DFT results

r2SCAN meta-GGA predicts that an In atom (neighbours O at 2.12, 2.13, 2.13, 2.16 and 2.23 Å; nearest metal Ga at 3.11 Å; 5.22 Å from the defect) at an O vacancy (charge +1; the missing O was bonded to 1 In, 1 Ga and 1 Zn; nearest metals In at 2.0 Å, Zn at 2.0 Å, Ga at 2.6 Å, Ga at 3.2 Å and In at 3.8 Å) in non-crystalline InGaZnO4 formed by cooling at 3 kelvin per picosecond (remark: not checked against measurements; a learned potential made the glass; it may ionize in a larger cell; this method's Ga and In couplings were 30 to 70% too small in two measured radicals; the isotropic part lacks core polarization; this form is never the stable one in HSE06) has an isotropic ¹¹⁵In hyperfine coupling of 102 MHz, a principal ¹¹⁵In hyperfine value (smallest in size) of 102 MHz, a principal ¹¹⁵In hyperfine value (middle in size) of 102 MHz and a principal ¹¹⁵In hyperfine value (largest in size) of 104 MHz.

r2SCAN+rVV10 gives an isolated Ir adatom at an Ag-alloyed B-type step edge on Ir(111) (Ag in alternate edge sites) (remark: this method missed its lab check on metal adatoms; the adatom is metastable, as it's lower once it enters or rearranges the surface; the added element's arrangement is assumed) an adsorption energy at the step's foot, from the free atom (negative if bound) of -6.465 eV.

rev-vdW-DF2 predicts that the (101) surface of MoSi2 in I4/mmm (outer planes as cut: Si/Si/Mo/Si at depths of 0.0/1.0/2.0/3.0 Å, axes: 3.2 × 3.2 × 7.9 Å) (remark: not checked against measurements) has a surface energy (at mid-range chemical potentials) of 2.82 J/m², a surface energy (Si-poor limit) of 3.14 J/m² and a surface energy (Si-rich limit) of 2.51 J/m².

CCSD(T)//ωB97X-D3(BJ) predicts that the gas-phase dissociative electron attachment e⁻ + HfCl(NMe2) → HfCl⁻ + NMe2 (remark: not checked against measurements; the spin-orbit correction may lower a closed shell slightly too much) has a thermochemical threshold energy at 0 K of 3.80 eV.

transition-state theory on r2SCAN+rVV10 predicts that the reaction O-H* + HfCl4 → O-HfCl3* + HCl at a full inhibitor layer of (3-aminopropyl)triethoxysilane (bound by APTES + H* → SiC7H18NO2* + C2H6O; 1.4 per nm²), less one molecule per cell, on amorphous SiO2 with 4.1 OH per nm² (1.45 nm² cell, gas at 10 Pa) (remark: not checked against measurements; one patch of a glass that a learned potential made; the slab has a lower form; with estimated vibrations) has a Arrhenius activation energy of the reaction from the adsorbed state (250 °C) of 0.83 eV, a log10 of the prefactor of the reaction from the adsorbed state in s⁻¹ (250 °C) of 13.1, a log10 of the rate constant of the reaction from the adsorbed state in s⁻¹ (250 °C) of 5.1, a log10 of the reverse rate constant in s⁻¹ (250 °C) of 12.3 and a log10 of the reaction probability per collision (250 °C) of 0.0.

r2SCAN + T-matrix and Boltzmann transport predicts that Sn_C in 3C-carborundum (charge state 0, 1×10²⁰ defects per cm³) (remark: this method missed its lab check; may not be converged in the phonon mesh) has a lattice thermal conductivity at 300 K (with only the defect's mass change) of 195 W/(m K) and a lattice thermal conductivity at 300 K (with only the defect's force-constant change) of 302 W/(m K).

transition-state theory on optB88-vdW//r2SCAN+rVV10 predicts that the reaction [C4H9S]* + CoCp2 → C5H5* + [C4H9S]Co(C5H5) (CoCp2 = bis(cyclopentadienyl)cobalt) at a full inhibitor layer of butanethiol (bound by BuSH → C4H9S* + ½ H2; 6.1 per nm²) on bare copper(111) (1.48 nm² slab cell, gas phase at 10 Pa) (remark: not checked against measurements; an inhibitor lifts off the surface, over an unknown barrier; from a constrained structure, not a true saddle; the final products' energy is unknown; with estimated vibrations) has a log10 of the net rate per site in s⁻¹, ignoring competing reactions (150 °C) of -41.5, a log10 of the net rate per site in s⁻¹, ignoring competing reactions (250 °C) of -33.8 and a log10 of the net rate per site in s⁻¹, ignoring competing reactions (350 °C) of -28.6.

transition-state theory on optB88-vdW//r2SCAN+rVV10 (no better than guessing on published processes) predicts that the initial uptake of bis(cyclopentadienyl)dihydridomolybdenum after the inhibitor bis(dimethylamino)dimethylsilane (100 Pa; a full layer wherever it stays) on bare W(110) vs. amorphous Si3N4 (4.3 nm⁻² NH2, 4.3 nm⁻² NH) (precursor gas at 10 Pa) (remark: r2SCAN+rVV10 missed its lab check on sticking probabilities; first steps on ideal surfaces, not a film's selectivity; one patch of a glass that a learned potential made; the slab has a lower form; this approach missed its lab check on selectivity; uptake on W(110) may be too high) has a log10 of the uptake rate on W(110) over that on Si3N4 (150 °C) of 8.9, a log10 of the uptake rate on W(110) over that on Si3N4 (250 °C) of 7.3 and a log10 of the uptake rate on W(110) over that on Si3N4 (350 °C) of 6.2.

r2SCAN+rVV10 on rescaled PBEsol geometries gives the step edge parallel to [0-11] (vicinal tilt toward (100)) between (211) terraces of cubic molybdenum in Im-3m (non-reconstructed (833) vicinal slab, 1 ML step height, 9.9 Å terrace width) (remark: this method missed its lab check; depends on the convention for the terraces' area, here their perpendicular projection) a step formation energy per period of 501 meV and a step formation energy per length of 112.5 meV/Å.

r2SCAN meta-GGA gives C migration by the vacancy mechanism in cubic Y2O3 in Ia-3 (path: the lowest for long-range travel, on O's site, paired with a vacancy of O, charge 0) (remark: not checked against measurements) a migration barrier of 2.58 eV.

HSE06-D3(BJ)//r2SCAN+rVV10 predicts that the etch step *ZrF4 + *O + HF(g) + HF(g) → *ZrF4-F + *O-H + HF(g) (HF splitting its H-F bond over ZrF4 and O, with a second HF as the proton's relay) on fluorinated monoclinic ZrO2(-111), with 18.0 F per nm² (at a site with one Zr that starts bonded to O at 1.97, O at 1.99, O at 2.24, F at 2.02, F at 2.07, F at 2.16 and F at 2.36 Å, 1.33 nm² cell) (remark: the surface is metastable, as it has a lower form) has a calculated gap of the thin slab with its surface states (before the step) of 5.85 eV, a highest occupied level of the slab (before the step, relative to vacuum) of -10.49 eV, a lowest unoccupied level of the slab (before the step, relative to vacuum) of -4.64 eV, a calculated gap of the thin slab with its surface states (at the transition state) of 5.79 eV, a calculated gap of the thin slab with its surface states (after the step, with any gaseous product gone) of 5.76 eV and a highest occupied level of the slab (after the step, with any gaseous product gone, relative to vacuum) of -10.62 eV.

RPA+rSE@PBEsol//r2SCAN+rVV10 gives SiCl4 on the chlorinated (-111) surface of monoclinic HfO2, carrying 2.3 terminal and 6.9 bridging Cl per nm² (non-dissociative adsorption, θ = 0.76 nm⁻²) (remark: not checked against measurements) an adsorption energy (negative if bound) of -0.35 eV.

r2SCAN+rVV10 predicts that the reaction [C5H7O2]* + HfCp2Cl2 → Cl* + [C5H7O2]Hf(C5H5)2Cl* (HfCp2Cl2 = dichlorobis(cyclopentadienyl)hafnium) at a full inhibitor layer of acetylacetone (enol) (bound by Hacac → C5H7O2* + ½ H2; 2.5 per nm²) on bare ruthenium(0001) (1.57 nm² supercell) (remark: not checked against measurements; an unconfirmed saddle) has a transition-state energy (relative to the separated reactants) of 0.03 eV and an activation barrier (from the adsorbed state) of 0.99 eV.

ωB97M-V/SMD//B3LYP-D4 with 12 explicit outer waters predicts that [Cu(SO4)(H2O)5] in aqueous solution (octahedral, doublet, ligand bound by 1 sulfuryl O; ligand, in any protonation state: sulfate) has a total intrinsic atomic orbital charge on the outer waters of 0.20 e.

rev-vdW-DF2 gives the reaction Zn(hfac)* → Zn* + hfac* on Rh(111) (hfac: hexafluoroacetylacetonate) (remark: this method puts whole depositions too far uphill) a reaction energy (each species adsorbed separately) of 0.06 eV.

rev-vdW-DF2 gives AlCl2I* → AlCl2* + I* on the Al-terminated Al3Ti(110) surface a Al-I distance in the transition state (breaking bond) of 3.10 Å, a magnitude of the transition state's imaginary frequency (rigid slab) of 25 cm-1, a net Bader charge on the adsorbate in the transition state of -1.24 e and a zero-point correction to the forward barrier of -0.01 eV.